Simulation summary

| Crystal | Symmetry | Theory | Remark | Result |
|---|---|---|---|---|
| Bi6CrO12 | R-3 | DFT (r2SCAN) | elastically unstable | C15 -1.5 GPa |
| Zr2MnFe3 | P63/mmc | DFT (r2SCAN) | - | 4d-projected electron count per Zr site in the occupied bands 3.2; occupied Zr 4d band center relative to the Fermi level -2.03 eV; 3d-projected electron count per Mn site in the occupied bands 5.8; occupied Mn 3d band center relative to the Fermi level -2.08 eV; 3d-projected electron count per Fe site in the occupied bands 6.8; occupied Fe 3d band center relative to the Fermi level -2.25 eV |
| ThCr2Ge2 | I4/mmm | DFT (r2SCAN) | - | wavelength of the dip in R(λ) 490 nm; R_min at the reflectivity dip 45 % |
| Ti5NbSn2 | I4/mmm | DFT (r2SCAN) | - | 400–700 nm absorption cross section per volume of a sphere in water in the small-particle limit 15 μm²/μm³; 700–1350 nm absorption cross section per volume of a sphere in water in the small-particle limit 4.7 μm²/μm³ |